When monoclinic Ba2Sn2Sb2As (C2/m) is calculated with r2SCAN+rVV10, the average interband contribution to Im(ε) in the 800–2500 nm range is 13.